C dangling bond (backed by three C, a C on a Si site of the top layer) with added O near the interface of SiO2 on the polar faces of 4H-SiC (model 4), 1.1 Å deep in 4H-SiC, interface 1, Si-face (0001) 4H-SiC/SiO2 by hybrid DFT (HSE06) (remark: one site in one model; shallow levels aren't counted; a lower structure may be missing; the passivant also bonds to other atoms; the defect moves or rebonds away from this site; its depth differs with its charge) → most stable defect charge state at the valence-band edge of 4H-SiC 1 e, stable defect charge in the n-type limit (E_F = E_CBM) of 4H-SiC -1 e